First-principles data

We ran r²SCAN+rVV10 shifted to the HSE06 gap on SrCd$_2$Br$_6$·8H$_2$O (P2$_1$2$_1$2, No. 18) and found that its lowest photon energy with direct absorption coefficient α$_{dir}$ ≥ 1 μm⁻¹ is 4.57 eV, its calculated onset–gap separation (E$_{onset}$ − E$_{gap}$) is 0.23 eV, its lowest photon energy with direct absorption coefficient α$_{dir}$ ≥ 10 μm⁻¹ is 5.21 eV, its linear absorption coefficient (direct transitions, 589 nm) is 0.00 per μm and its theoretical maximum power conversion efficiency of a 0.5 μm thick solar cell from direct absorption is 0.0 %.
We ran r²SCAN+rVV10 shifted to the HSE06 gap on Cl8 Mg3 Tl2 (C2/m, No. 12) and found that its lowest photon energy with direct absorption coefficient α$_{dir}$ ≥ 1 μm⁻¹ is 5.39 eV, its calculated onset–gap separation (E$_{onset}$ − E$_{gap}$) is 0.26 eV, its lowest photon energy with direct absorption coefficient α$_{dir}$ ≥ 10 μm⁻¹ is 5.61 eV, its linear absorption coefficient (direct transitions, 589 nm) is 0.00 per μm and its theoretical maximum power conversion efficiency of a 0.5 μm thick solar cell from direct absorption is 0.0 %.
When Ba3 Mo1 O8 Ti1 (R3m, No. 160) is calculated with r²SCAN shifted to the HSE06 gap, the lowest photon energy with direct absorption coefficient α$_{dir}$ ≥ 1 μm⁻¹ is 4.22 eV, the calculated onset–gap separation (E$_{onset}$ − E$_{gap}$) is 0.06 eV, the lowest photon energy with direct absorption coefficient α$_{dir}$ ≥ 10 μm⁻¹ is 5.76 eV, the linear absorption coefficient (direct transitions, 589 nm) is 0.00 per μm and the theoretical maximum power conversion efficiency of a 0.5 μm thick solar cell from direct absorption is 0.0 %.
We ran r²SCAN+rVV10 shifted to the HSE06 gap on Cl1 N1 Tl1 (Immm, No. 71) and found that its lowest photon energy with direct absorption coefficient α$_{dir}$ ≥ 1 μm⁻¹ is 4.32 eV, its calculated onset–gap separation (E$_{onset}$ − E$_{gap}$) is 0.27 eV, its lowest photon energy with direct absorption coefficient α$_{dir}$ ≥ 10 μm⁻¹ is 4.63 eV, its linear absorption coefficient (direct transitions, 589 nm) is 0.00 per μm and its theoretical maximum power conversion efficiency of a 0.5 μm thick solar cell from direct absorption is 0.0 %.
We ran r²SCAN+rVV10 shifted to the HSE06 gap on C$_8$H$_{34}$Al$_2$N$_6$O$_{16}$P$_4$ (P$\bar{1}$, No. 2) and found that its lowest photon energy with direct absorption coefficient α$_{dir}$ ≥ 1 μm⁻¹ is 7.72 eV, its calculated onset–gap separation (E$_{onset}$ − E$_{gap}$) is 0.56 eV, its lowest photon energy with direct absorption coefficient α$_{dir}$ ≥ 10 μm⁻¹ is 8.84 eV, its linear absorption coefficient (direct transitions, 589 nm) is 0.00 per μm and its theoretical maximum power conversion efficiency of a 0.5 μm thick solar cell from direct absorption is 0.0 %.
When Cs2SrV4O12 (P4/mmm) is calculated with r²SCAN shifted to the HSE06 gap, the lowest photon energy with direct absorption coefficient α$_{dir}$ ≥ 1 μm⁻¹ is 4.54 eV, the calculated onset–gap separation (E$_{onset}$ − E$_{gap}$) is 0.31 eV, the lowest photon energy with direct absorption coefficient α$_{dir}$ ≥ 10 μm⁻¹ is 4.93 eV, the linear absorption coefficient (direct transitions, 589 nm) is 0.00 per μm and the theoretical maximum power conversion efficiency of a 0.5 μm thick solar cell from direct absorption is 0.0 %.
When Ca2 N3 P1 (Cmce, No. 64) is calculated with r²SCAN shifted to the HSE06 gap, the lowest photon energy with direct absorption coefficient α$_{dir}$ ≥ 1 μm⁻¹ is 4.13 eV, the calculated onset–gap separation (E$_{onset}$ − E$_{gap}$) is 0.23 eV, the lowest photon energy with direct absorption coefficient α$_{dir}$ ≥ 10 μm⁻¹ is 4.66 eV, the linear absorption coefficient (direct transitions, 589 nm) is 0.00 per μm and the theoretical maximum power conversion efficiency of a 0.5 μm thick solar cell from direct absorption is 0.0 %.
When Ba1 Co1 O7 P2 (P$\bar{1}$, No. 2) is calculated with r²SCAN+U shifted to the HSE06 gap, the lowest photon energy with direct absorption coefficient α$_{dir}$ ≥ 1 μm⁻¹ is 5.30 eV, the calculated onset–gap separation (E$_{onset}$ − E$_{gap}$) is 0.33 eV, the lowest photon energy with direct absorption coefficient α$_{dir}$ ≥ 10 μm⁻¹ is 6.49 eV, the linear absorption coefficient (direct transitions, 589 nm) is 0.00 per μm and the theoretical maximum power conversion efficiency of a 0.5 μm thick solar cell from direct absorption is 0.0 %.
When C1 Co1 O3 (Cmcm, No. 63) is calculated with r²SCAN+U shifted to the HSE06 gap, the lowest photon energy with direct absorption coefficient α$_{dir}$ ≥ 1 μm⁻¹ is 4.75 eV, the calculated onset–gap separation (E$_{onset}$ − E$_{gap}$) is 0.05 eV, the lowest photon energy with direct absorption coefficient α$_{dir}$ ≥ 10 μm⁻¹ is 5.49 eV, the linear absorption coefficient (direct transitions, 589 nm) is 0.00 per μm and the theoretical maximum power conversion efficiency of a 0.5 μm thick solar cell from direct absorption is 0.0 %.
When Ba2Ta2S7 (C2/m) is calculated with r²SCAN+rVV10 shifted to the HSE06 gap, the lowest photon energy with direct absorption coefficient α$_{dir}$ ≥ 1 μm⁻¹ is 3.03 eV, the calculated onset–gap separation (E$_{onset}$ − E$_{gap}$) is 0.27 eV, the lowest photon energy with direct absorption coefficient α$_{dir}$ ≥ 10 μm⁻¹ is 3.14 eV, the linear absorption coefficient (direct transitions, 589 nm) is 0.00 per μm and the theoretical maximum power conversion efficiency of a 0.5 μm thick solar cell from direct absorption is 4.1 %.
We ran r²SCAN shifted to the HSE06 gap on Ba1 Cd1 La2 O5 (I4/mcm, No. 140) and found that its lowest photon energy with direct absorption coefficient α$_{dir}$ ≥ 1 μm⁻¹ is 4.43 eV, its calculated onset–gap separation (E$_{onset}$ − E$_{gap}$) is 0.14 eV, its lowest photon energy with direct absorption coefficient α$_{dir}$ ≥ 10 μm⁻¹ is 5.24 eV, its linear absorption coefficient (direct transitions, 589 nm) is 0.00 per μm and its theoretical maximum power conversion efficiency of a 0.5 μm thick solar cell from direct absorption is 0.0 %.
When C$_{14}$H$_{28}$MnN$_2$O$_{12}$S$_2$ (P$\bar{1}$, No. 2) is calculated with r²SCAN+rVV10 shifted to the HSE06 gap, the lowest photon energy with direct absorption coefficient α$_{dir}$ ≥ 1 μm⁻¹ is 6.43 eV, the calculated onset–gap separation (E$_{onset}$ − E$_{gap}$) is 1.42 eV, the lowest photon energy with direct absorption coefficient α$_{dir}$ ≥ 10 μm⁻¹ is 6.53 eV, the linear absorption coefficient (direct transitions, 589 nm) is 0.00 per μm and the theoretical maximum power conversion efficiency of a 0.5 μm thick solar cell from direct absorption is 0.0 %.
When Cs2AgZn2F7 (I4/mmm) is calculated with r²SCAN shifted to the HSE06 gap, the lowest photon energy with direct absorption coefficient α$_{dir}$ ≥ 1 μm⁻¹ is 6.44 eV, the calculated onset–gap separation (E$_{onset}$ − E$_{gap}$) is 1.29 eV, the lowest photon energy with direct absorption coefficient α$_{dir}$ ≥ 10 μm⁻¹ is 6.97 eV, the linear absorption coefficient (direct transitions, 589 nm) is 0.00 per μm and the theoretical maximum power conversion efficiency of a 0.5 μm thick solar cell from direct absorption is 0.0 %.
When YbBO3 (R-3c) is calculated with r²SCAN shifted to the HSE06 gap, the lowest photon energy with direct absorption coefficient α$_{dir}$ ≥ 1 μm⁻¹ is 4.53 eV, the calculated onset–gap separation (E$_{onset}$ − E$_{gap}$) is 0.01 eV, the lowest photon energy with direct absorption coefficient α$_{dir}$ ≥ 10 μm⁻¹ is 4.69 eV, the linear absorption coefficient (direct transitions, 589 nm) is 0.00 per μm and the theoretical maximum power conversion efficiency of a 0.5 μm thick solar cell from direct absorption is 0.0 %.
When Nd3 O7 P1 (C2/m, No. 12) is calculated with r²SCAN shifted to the HSE06 gap (remark: 4f levels left out), the lowest photon energy with direct absorption coefficient α$_{dir}$ ≥ 1 μm⁻¹ is 5.80 eV, the calculated onset–gap separation (E$_{onset}$ − E$_{gap}$) is 0.19 eV, the lowest photon energy with direct absorption coefficient α$_{dir}$ ≥ 10 μm⁻¹ is 6.93 eV, the linear absorption coefficient (direct transitions, 589 nm) is 0.00 per μm and the theoretical maximum power conversion efficiency of a 0.5 μm thick solar cell from direct absorption is 0.0 %.
We ran r²SCAN+rVV10 shifted to the HSE06 gap on Cd2 Cl8 Pd1 Rb2 (C2/m, No. 12) and found that its lowest photon energy with direct absorption coefficient α$_{dir}$ ≥ 1 μm⁻¹ is 3.45 eV, its calculated onset–gap separation (E$_{onset}$ − E$_{gap}$) is 0.06 eV, its lowest photon energy with direct absorption coefficient α$_{dir}$ ≥ 10 μm⁻¹ is 4.62 eV, its linear absorption coefficient (direct transitions, 589 nm) is 0.00 per μm and its theoretical maximum power conversion efficiency of a 0.5 μm thick solar cell from direct absorption is 0.8 %.
We ran r²SCAN shifted to the HSE06 gap on F5 Pu1 Sr1 (C2/c, No. 15) and found that its lowest photon energy with direct absorption coefficient α$_{dir}$ ≥ 1 μm⁻¹ is 3.43 eV, its calculated onset–gap separation (E$_{onset}$ − E$_{gap}$) is 0.01 eV, its lowest photon energy with direct absorption coefficient α$_{dir}$ ≥ 10 μm⁻¹ is 6.24 eV, its linear absorption coefficient (direct transitions, 589 nm) is 0.00 per μm and its theoretical maximum power conversion efficiency of a 0.5 μm thick solar cell from direct absorption is 0.9 %.
We ran r²SCAN+rVV10 shifted to the HSE06 gap on Br4 Cl2 Cs2 Ti1 (C2/m, No. 12) and found that its lowest photon energy with direct absorption coefficient α$_{dir}$ ≥ 1 μm⁻¹ is 2.94 eV, its calculated onset–gap separation (E$_{onset}$ − E$_{gap}$) is 0.19 eV, its lowest photon energy with direct absorption coefficient α$_{dir}$ ≥ 10 μm⁻¹ is 3.02 eV, its linear absorption coefficient (direct transitions, 589 nm) is 0.00 per μm and its theoretical maximum power conversion efficiency of a 0.5 μm thick solar cell from direct absorption is 5.6 %.
We ran r²SCAN shifted to the HSE06 gap on Ba1 Np1 O6 Sc1 (P$\bar{3}$1c, No. 163) and found that its lowest photon energy with direct absorption coefficient α$_{dir}$ ≥ 1 μm⁻¹ is 3.22 eV, its calculated onset–gap separation (E$_{onset}$ − E$_{gap}$) is 0.10 eV, its lowest photon energy with direct absorption coefficient α$_{dir}$ ≥ 10 μm⁻¹ is 4.11 eV, its linear absorption coefficient (direct transitions, 589 nm) is 0.00 per μm and its theoretical maximum power conversion efficiency of a 0.5 μm thick solar cell from direct absorption is 2.3 %.
When C$_{18}$H$_{28}$N$_4$O$_2$S$_2$Si (P$\bar{1}$, No. 2) is calculated with r²SCAN+rVV10 shifted to the HSE06 gap, the lowest photon energy with direct absorption coefficient α$_{dir}$ ≥ 1 μm⁻¹ is 4.01 eV, the calculated onset–gap separation (E$_{onset}$ − E$_{gap}$) is 0.07 eV, the lowest photon energy with direct absorption coefficient α$_{dir}$ ≥ 10 μm⁻¹ is 4.05 eV, the linear absorption coefficient (direct transitions, 589 nm) is 0.00 per μm and the theoretical maximum power conversion efficiency of a 0.5 μm thick solar cell from direct absorption is 0.0 %.
When SiBr3 (C2/m) is calculated with r²SCAN+rVV10 shifted to the HSE06 gap, the lowest photon energy with direct absorption coefficient α$_{dir}$ ≥ 1 μm⁻¹ is 5.20 eV, the calculated onset–gap separation (E$_{onset}$ − E$_{gap}$) is 0.06 eV, the lowest photon energy with direct absorption coefficient α$_{dir}$ ≥ 10 μm⁻¹ is 5.32 eV, the linear absorption coefficient (direct transitions, 589 nm) is 0.00 per μm and the theoretical maximum power conversion efficiency of a 0.5 μm thick solar cell from direct absorption is 0.0 %.
When YFeF5 (C2/c) is calculated with r²SCAN+U shifted to the HSE06 gap, the lowest photon energy with direct absorption coefficient α$_{dir}$ ≥ 1 μm⁻¹ is 6.15 eV, the calculated onset–gap separation (E$_{onset}$ − E$_{gap}$) is 1.79 eV, the lowest photon energy with direct absorption coefficient α$_{dir}$ ≥ 10 μm⁻¹ is 8.52 eV, the linear absorption coefficient (direct transitions, 589 nm) is 0.00 per μm and the theoretical maximum power conversion efficiency of a 0.5 μm thick solar cell from direct absorption is 0.0 %.
When Ag1 O8 P2 Ta1 (C2/m, No. 12) is calculated with r²SCAN shifted to the HSE06 gap, the lowest photon energy with direct absorption coefficient α$_{dir}$ ≥ 1 μm⁻¹ is 4.09 eV, the calculated onset–gap separation (E$_{onset}$ − E$_{gap}$) is 0.24 eV, the lowest photon energy with direct absorption coefficient α$_{dir}$ ≥ 10 μm⁻¹ is 5.39 eV, the linear absorption coefficient (direct transitions, 589 nm) is 0.00 per μm and the theoretical maximum power conversion efficiency of a 0.5 μm thick solar cell from direct absorption is 0.0 %.
We ran r²SCAN shifted to the HSE06 gap on Cs3 F5 O1 Ru1 (I4mm, No. 107) and found that its lowest photon energy with direct absorption coefficient α$_{dir}$ ≥ 1 μm⁻¹ is 3.77 eV, its calculated onset–gap separation (E$_{onset}$ − E$_{gap}$) is 0.50 eV, its lowest photon energy with direct absorption coefficient α$_{dir}$ ≥ 10 μm⁻¹ is 5.77 eV, its linear absorption coefficient (direct transitions, 589 nm) is 0.00 per μm and its theoretical maximum power conversion efficiency of a 0.5 μm thick solar cell from direct absorption is 0.3 %.
We ran r²SCAN+U shifted to the HSE06 gap on Cs3 F6 V1 (R$\bar{3}$m, No. 166) and found that its lowest photon energy with direct absorption coefficient α$_{dir}$ ≥ 1 μm⁻¹ is 6.87 eV, its calculated onset–gap separation (E$_{onset}$ − E$_{gap}$) is 3.15 eV, its lowest photon energy with direct absorption coefficient α$_{dir}$ ≥ 10 μm⁻¹ is 7.69 eV, its linear absorption coefficient (direct transitions, 589 nm) is 0.00 per μm and its theoretical maximum power conversion efficiency of a 0.5 μm thick solar cell from direct absorption is 0.1 %.
We ran r²SCAN shifted to the HSE06 gap on Nb2 O9 Ra3 Zn1 (P$\bar{3}$m1, No. 164) and found that its lowest photon energy with direct absorption coefficient α$_{dir}$ ≥ 1 μm⁻¹ is 4.52 eV, its calculated onset–gap separation (E$_{onset}$ − E$_{gap}$) is 0.17 eV, its lowest photon energy with direct absorption coefficient α$_{dir}$ ≥ 10 μm⁻¹ is 4.68 eV, its linear absorption coefficient (direct transitions, 589 nm) is 0.00 per μm and its theoretical maximum power conversion efficiency of a 0.5 μm thick solar cell from direct absorption is 0.0 %.
When Ba1 Ni1 O5 Tm2 (Pnma, No. 62) is calculated with r²SCAN+U shifted to the HSE06 gap (remark: 4f levels left out), the lowest photon energy with direct absorption coefficient α$_{dir}$ ≥ 1 μm⁻¹ is 4.06 eV, the calculated onset–gap separation (E$_{onset}$ − E$_{gap}$) is 0.66 eV, the lowest photon energy with direct absorption coefficient α$_{dir}$ ≥ 10 μm⁻¹ is 4.98 eV, the linear absorption coefficient (direct transitions, 589 nm) is 0.00 per μm and the theoretical maximum power conversion efficiency of a 0.5 μm thick solar cell from direct absorption is 0.2 %.
When AgNiRhF6 (P42nm) is calculated with r²SCAN+U shifted to the HSE06 gap, the lowest photon energy with direct absorption coefficient α$_{dir}$ ≥ 1 μm⁻¹ is 2.94 eV, the calculated onset–gap separation (E$_{onset}$ − E$_{gap}$) is 0.02 eV, the lowest photon energy with direct absorption coefficient α$_{dir}$ ≥ 10 μm⁻¹ is 2.98 eV, the linear absorption coefficient (direct transitions, 589 nm) is 0.00 per μm and the theoretical maximum power conversion efficiency of a 0.5 μm thick solar cell from direct absorption is 5.3 %.
When C$_{12}$H$_{14}$Br$_2$N$_2$O$_4$Zn (P$\bar{1}$, No. 2) is calculated with r²SCAN+rVV10 shifted to the HSE06 gap, the lowest photon energy with direct absorption coefficient α$_{dir}$ ≥ 1 μm⁻¹ is 4.24 eV, the calculated onset–gap separation (E$_{onset}$ − E$_{gap}$) is 0.04 eV, the lowest photon energy with direct absorption coefficient α$_{dir}$ ≥ 10 μm⁻¹ is 4.54 eV, the linear absorption coefficient (direct transitions, 589 nm) is 0.00 per μm and the theoretical maximum power conversion efficiency of a 0.5 μm thick solar cell from direct absorption is 0.0 %.
When F6 Rb3 Y1 (I4/mmm, No. 139) is calculated with r²SCAN shifted to the HSE06 gap, the lowest photon energy with direct absorption coefficient α$_{dir}$ ≥ 1 μm⁻¹ is 7.52 eV, the calculated onset–gap separation (E$_{onset}$ − E$_{gap}$) is 0.52 eV, the lowest photon energy with direct absorption coefficient α$_{dir}$ ≥ 10 μm⁻¹ is 8.96 eV, the linear absorption coefficient (direct transitions, 589 nm) is 0.00 per μm and the theoretical maximum power conversion efficiency of a 0.5 μm thick solar cell from direct absorption is 0.0 %.
We ran r²SCAN shifted to the HSE06 gap+SOC on Ac2 Bi1 K3 Se6 (C2/m, No. 12) and found that its lowest photon energy with direct absorption coefficient α$_{dir}$ ≥ 1 μm⁻¹ is 2.79 eV, its calculated onset–gap separation (E$_{onset}$ − E$_{gap}$) is 0.02 eV, its lowest photon energy with direct absorption coefficient α$_{dir}$ ≥ 10 μm⁻¹ is 2.79 eV, its linear absorption coefficient (direct transitions, 589 nm) is 0.00 per μm and its theoretical maximum power conversion efficiency of a 0.5 μm thick solar cell from direct absorption is 7.2 %.
When Cl3 Sb1 (Pnma, No. 62) is calculated with r²SCAN+rVV10 shifted to the HSE06 gap, the lowest photon energy with direct absorption coefficient α$_{dir}$ ≥ 1 μm⁻¹ is 4.58 eV, the calculated onset–gap separation (E$_{onset}$ − E$_{gap}$) is 0.07 eV, the lowest photon energy with direct absorption coefficient α$_{dir}$ ≥ 10 μm⁻¹ is 4.84 eV, the linear absorption coefficient (direct transitions, 589 nm) is 0.00 per μm and the theoretical maximum power conversion efficiency of a 0.5 μm thick solar cell from direct absorption is 0.0 %.